Computed values

[r2SCAN+SOC] Fe₂WB₄ in Immm: magnetocrystalline anisotropy constant = 0.76 MJ/m³, magnetic anisotropy energy (MAE) = 0.14 meV per magnetic atom
[r2SCAN+rVV10] BiMgLa₂ in P4/mmm: per-atom electron population of the occupied La(5d) states = 2.4, La 5d-band center vs. EF (occupied states) = -1.62 eV, per-atom electron population of the occupied La(4f) states = 0.1, La 4f-band center vs. EF (occupied states) = -1.32 eV, per-atom electron population of the occupied Bi(6s) states = 1.6, Bi 6s-band center vs. EF (occupied states) = -10.89 eV
[r2SCAN] Zn₁₂Pd₅Ca₂ in R-3m: interband imaginary permittivity ε″ at 3 eV = 6.8, interband imaginary permittivity ε″ at 5 eV = 5.2
[r2SCAN] Ru₃HfSc₂ in P4/mmm: mean Sc Bader volume = 10.1 Å^3, mean Hf Bader volume = 12.7 Å^3, mean Ru Bader volume = 22.0 Å^3
[r2SCAN] Al₃Nb₁₂Ti in Pmmm: spectral reflectance R(λ) at 450 nm = 57 %, spectral reflectance R(λ) at 550 nm = 60 %, spectral reflectance R(λ) at 633 nm = 62 %, spectral reflectance R(λ) at 650 nm = 63 %
[r2SCAN+U] VIn₂O₅ in Pna2₁: average net Bader charge per In atom = 1.97 e, average net Bader charge per V atom = 2.22 e, average net Bader charge per O atom = -1.23 e
[r2SCAN+U] IrSc₂CoO₈ in Cmmm: density of states at the Fermi energy = 0.26 per eV per atom
[r2SCAN] PtNi₂Ge in I4/mcm: interband imaginary permittivity ε″ at 0.5 eV = 53, interband imaginary permittivity ε″ at 0.75 eV = 44, interband imaginary permittivity ε″ at 1 eV = 54, interband imaginary permittivity ε″ at 1.25 eV = 49, interband imaginary permittivity ε″ at 1.5 eV = 53, interband imaginary permittivity ε″ at 2 eV = 31
[r2SCAN shifted to the HSE06 gap] VBiBaO₅ in P-1: index of refraction at 589 nm along a principal axis tilted 34° from a = 2.05, real part of the refractive index at 589 nm with the electric field 33° off the b axis = 2.07, index of refraction at 589 nm for light polarized 44° from the c-axis = 2.13
[r2SCAN+U] Ba₂NiO₆H₆ in P2₁/c: hole effective mass along [010] = 6.8 m_0, hole effective mass at 12° from the normal to the ab plane = 36 m_0, hole band mass in a direction inclined at 12° to [100] = 47 m_0
[r2SCAN] IrCo₂Cr in Ama2: mean Cr Bader volume = 9.6 Å^3, mean Co Bader volume = 11.2 Å^3, mean Ir Bader volume = 17.0 Å^3
[r2SCAN] CdRu₂Sc₃ in P4/mmm: density of states at the Fermi energy = 0.59 per eV per atom
[r2SCAN+rVV10] AuLa₃SiSe₇ in P6₃: per-atom electron population of the occupied Se(4p) states = 4.6, Se 4p-band center vs. VBM (occupied states) = -2.31 eV
[r2SCAN+rVV10] GaLaBa in P4/nmm: per-atom electron population of the occupied Ga(4s) states = 1.4, Ga 4s-band center vs. EF (occupied states) = -5.74 eV, per-atom electron population of the occupied Ga(4p) states = 2.4, Ga 4p-band center vs. EF (occupied states) = -1.25 eV
[r2SCAN] BaLiGe₂ in Pnma (remark: metallic, and in good metals electrons carry most of the heat): electronic thermal conductivity from the Wiedemann–Franz law at 300 K = 21 W/(m·K), bulk-to-shear modulus ratio = 1.44, compressional wave velocity = 4.01 km/s, transverse sound velocity = 2.41 km/s, average sound speed v_avg = 2.66 km/s, Debye temperature θD = 269 K, minimum lattice thermal conductivity κ_min = 0.56 W/(m·K)
[r2SCAN] AmBS₃ in Pna2₁: total magnetic moment per atom = 1.20 μB per atom